1. AlIrSe3 (R-3, rhombohedral): r2SCAN+rVV10 B0 109 GPa
2. HfS2 (P63/mmc, hexagonal): HSE06 n-type Fermi surface complexity factor Nv*K* from HSE06 6.9, me* (HSE06, lightest direction) 0.81 m0, maximum eigenvalue of the electron effective mass tensor at the HSE06 level 0.98 m0, smallest HSE06 direct gap between the first and second conduction bands near the band edge 0.25 eV, assured electron Fermi-surface complexity factor Nv*K* at the HSE06 level 6.9, assured DOS mass md* for electrons from HSE06 3.33 m0
3. Ba5Bi6O18 (C2/c, monoclinic): r²SCAN photon-energy span of the optically clear window above the lowest-lying plasmon mode 0.44 eV, hyperbolic window width ΔE 0.00 eV, CIE 1976 a,b chroma 17, L* value 34, colour coordinate a* -9, yellowness (b*) -15
4. Re2Os (P63/mmc, hexagonal): r2SCAN+rVV10 crystal density 21.67 g/cm3, E_hull (compound itself excluded from the hull) 98 meV/atom, cohesive energy (E_coh) 8.18 eV atom⁻¹, density of states at the Fermi level 0.75 per eV per atom
5. Sr3LaCu2Al2O10 (P21, monoclinic), wavelength: 555, thickness: 200: r2SCAN, for the best-conducting or the mean polarisation photon energy at which the interband ε2 reaches 1 for the best-conducting or the mean polarization 0.55 eV
6. Mg4Cu4InSn3 (P-43m, cubic): r2SCAN, from the optical spectrum plasma frequency of the conduction electrons 5.75 eV
7. Ca3SiO4I2 (P-1, triclinic): HSE06, on the structure from r2SCAN+rVV10 ε∞ (HSE06) 3.40
8. ordered YAg3OBr3.5Cl0.5 (P4mm, tetragonal): r²SCAN magnetic moment per atom 0.00 μ_B/atom